{"compound": "AlCo7", "space_group": "Fm-3m, #225", "system": "neutral vacancy on the Al sublattice, supercell size: 32 atoms", "method": "PBEsol+DMFT", "maximum long-time d-shell magnetic moment in the paramagnetic phase [μ_B]": 0.847, "largest unscreened (instantaneous) d-shell local moment [μ_B]": 1.636}
{"compound": "Al3CoRu2 (100)", "space_group": "P4/nmm, #129", "system": "6.2 Å thick film", "method": "PBEsol", "net magnetization [μ_B/atom]": 0.13}
{"compound": "RuSc2Zn4 (100)", "space_group": "P4/nmm, #129", "system": "16.7 Å thick film", "method": "PBEsol", "work function [eV]": 4.11}
{"compound": "SbTa5", "space_group": "P2/m, #10", "method": "PBEsol", "average DOS within approximately ±0.4 eV of the Fermi level [states/eV per atom]": 0.698}
{"compound": "Fe3Mn2 (100)", "space_group": "C2/m, #12", "system": "17.2 Å thick film", "method": "PET-OMat-S (machine-learned potential)", "E_surf [J m⁻²]": 2.67}
{"compound": "FeSb2Zr6", "space_group": "P31m, #157", "system": "Ta-for-Zr substitution (14-fold site), 1 of 18 replaced", "method": "r2SCAN+SOC", "average DOS within approximately ±0.4 eV of the Fermi level [states/eV per atom]": 0.867}
{"compound": "Al3Zn4", "space_group": "P63/m, #176", "system": "neutral Zn-on-Al antisite, supercell size: 28 atoms", "method": "optB86b-vdW", "average DOS within approximately ±0.4 eV of the Fermi level [states/eV per atom]": 0.348}
{"compound": "NbPt2", "space_group": "I4/mmm", "system": "(110) surface, 11.9 Å film", "method": "vdW-DF-cx", "work function [eV]": 4.66}
{"compound": "Ti2Pd", "system": "(101) film, about 12 Å thick, with Bi for the outermost Ti", "method": "HISS", "work function [eV]": 4.60}
{"compound": "Sc3InAl2N6", "space_group": "Cm", "system": "neutral In-on-Al antisite (5-fold site), 36-atom cell, from the pure elements", "method": "r2SCAN", "ΔE_f [eV]": 2.98}
{"compound": "BiTaTi2 (110)", "space_group": "P4/mmm, #123", "system": "12.3 Å thick film", "method": "HSE06", "work function [eV]": 4.22}
{"compound": "PtSi3Y2", "space_group": "P6/mmm, #191", "system": "Hf-for-Y substitution (next to 12 Si), 1 of 8 replaced", "method": "LDA", "average DOS within approximately ±0.4 eV of the Fermi level [states/eV per atom]": 0.330}
{"compound": "Ge6MoNb2 (001)", "space_group": "C222, #21", "system": "20.1 Å thick film", "method": "PBEsol", "work function [eV]": 4.15}
{"compound": "Fe7Co", "space_group": "Pmmm", "system": "neutral Fe vacancy (site 1 of 5), 32-atom cell", "method": "vdW-DF2", "remark": "doubtful", "cell spin magnetic moment [μ_B]": 70}
{"compound": "Ag3Pt", "space_group": "Pm-3m, #221", "system": "Ir-for-Pt substitution, 1 of 8 replaced", "method": "PBEsol", "average DOS within approximately ±0.4 eV of the Fermi level [states/eV per atom]": 0.449}
{"compound": "Hg2Mo2O7", "space_group": "P2/c, #13", "system": "W-for-Mo substitution, 1 of 8 replaced", "method": "DD-PBE0", "calculated largest E_g near the Fermi energy [eV]": 3.424, "calculated gap between the highest occupied and lowest unoccupied levels [eV]": 3.424}
{"compound": "AgAsO2", "space_group": "C2, #5", "method": "PBEsol", "remark": "doubtful: two programs disagree under PBEsol", "speed of sound (longitudinal, polycrystalline) [km/s]": 3.646}
{"compound": "Bi2O6Zn", "space_group": "P-31m, #162", "system": "neutral Bi interstitial, supercell size: 27 atoms", "method": "PBEsol", "remark": "doubtful: the cells may differ in a second way, such as a distortion that only some of them made, so their differences needn't come from the stated change", "average DOS within approximately ±0.4 eV of the Fermi level [states/eV per atom]": 0.189}
{"compound": "AuIr2Sc4", "space_group": "R-3m, #166", "system": "Cd-for-Au substitution, 1 of 4 replaced", "method": "MS-B86bl", "average DOS within approximately ±0.4 eV of the Fermi level [states/eV per atom]": 0.572}
{"compound": "CN3Zr4", "space_group": "P4/mmm, #123", "system": "B-for-C substitution, 1 of 4 replaced", "method": "r2SCAN", "ΔE_sub [eV]": 0.92}
{"compound": "Au2SbTe (11-20)", "space_group": "R-3m, #166", "system": "6.1 Å thick film", "method": "r2SCAN", "E_surf [J m⁻²]": 0.48}
{"compound": "Al2Ga3In2P7", "space_group": "R3m, #160", "method": "PET-OMat-S (machine-learned potential)", "G_H [GPa]": 41.43, "isotropic Young's modulus in the Voigt–Reuss–Hill (VRH) scheme [GPa]": 104.2, "single-crystal elastic constant C11 [GPa]": 132.1, "single-crystal elastic constant C12 [GPa]": 43.17, "single-crystal elastic constant C13 [GPa]": 36.30, "single-crystal elastic constant C33 [GPa]": 149.1}
{"compound": "Ca3Si4Zn2", "space_group": "C2/m, #12", "method": "r2SCAN+rVV10", "volume [Å³ per atom]": 20.7}
{"compound": "Se10Sn3Zr2", "space_group": "C2/m, #12", "system": "neutral H interstitial, 30-atom cell, μ_i = μ_i(pure element)", "method": "MACE-MPA-0+D3(BJ) (machine-learned potential)", "ΔE_f [eV]": 0.11}
{"compound": "CuGeO3", "system": "sheet", "method": "HSE06", "ionisation energy [eV]": 8.17}
{"compound": "SrMg8Zn4", "space_group": "I4/mmm", "system": "neutral N interstitial, 52-atom cell", "method": "LDA", "average DOS within approximately ±0.4 eV of the Fermi level [states/eV per atom]": 0.401}
{"compound": "AuZn2Zr (110)", "space_group": "Fm-3m, #225", "system": "9.0 Å thick film", "method": "optB88-vdW", "work function [eV]": 4.46}
{"compound": "Rb2Sb2Sn", "space_group": "Ibam, #72", "system": "neutral vacancy on the Sn sublattice, supercell size: 30 atoms", "method": "PBEsol", "calculated largest E_g near the Fermi energy [eV]": 0.373, "calculated gap between the highest occupied and lowest unoccupied levels [eV]": 0.373}
{"compound": "Ag2O4SiZn", "space_group": "Pc, #7", "system": "Se-for-Zn substitution, 1 of 4 replaced", "method": "TPSSh", "calculated largest E_g near the Fermi energy [eV]": 1.512, "calculated gap between the highest occupied and lowest unoccupied levels [eV]": 1.512}
{"compound": "ordered ZrSe0.25S0.75", "space_group": "I4mm, #107", "method": "HSEsol", "remark": "doubtful: it includes the strain energy of another functional's geometry", "ΔH_mix relative to ZrS (P4/nmm) and ZrSe (P4/nmm) [meV/atom]": 13.61}
{"compound": "MgLa3Al", "system": "(001) film, about 11 Å thick ({110} on the underlying tetragonal axes), with Lu for the outermost La", "method": "HSE06", "average DOS within approximately ±0.2 eV of the Fermi level [states/eV per atom]": 0.722}
{"compound": "Sn3Ti5", "space_group": "P63/mcm, #193", "system": "Y-for-Sn substitution, 1 of 12 replaced", "method": "PET-OMat-S (machine-learned potential)", "ΔE_sub [eV]": 2.81}